diffusion Monte Carlo on cohesion (with LDA's fixed nodes, against r²SCAN) predicts that MgScO(BO3) (Pmc21) has a correction by diffusion Monte Carlo to the cohesive energy of -0.08 eV per atom.
diffusion Monte Carlo on cohesion (with LDA's fixed nodes, against r²SCAN) predicts that CsBaPO4 (P21/m, No. 11) has a correction by diffusion Monte Carlo to the cohesive energy of -0.02 eV per atom.